Calculated properties

* monoclinic HfO$_{2}$ (P2$_{1}$/c), As incorporated on the O sublattice, O site with Hf coordination number 3 and average bond distance 2.08 Å, supercell moment 0 μB for charge +7, 1 μB for charge +6: r2SCAN meta-GGA (remark: it has rearranged away from the named sites; one charge is never the lowest (negative U); an unsure charge correction; the carrier changes its orbital on the way; such barriers missed their lab check, and real ones can be far lower) Marcus activation energy for electron capture by the defect in charge state +7 0.21 eV
* diamond cubic Si (Fd$\bar{3}$m), pair made of the Fe interstitial and the H interstitial, μ$_{tot}$(q = +1) = 2 μB, μ$_{tot}$(q = 0) = 3 μB, q = 0 in a metastable atomic configuration: HISS (remark: one vibration describes it poorly; such barriers missed their lab check, and real ones can be far lower) Marcus activation energy for electron capture by the defect in charge state +1 0.01 eV
* β-Si3N4 (P63/m), As on N's site, on the N site with 3 Si neighbours at a mean 1.73 Å, net spin 0 μB at charge +2 and 1 μB at charge +1: HISS (remark: one charge is never the lowest (negative U); such barriers missed their lab check, and real ones can be far lower) Marcus activation energy for electron capture by the defect in charge state +2 1.10 eV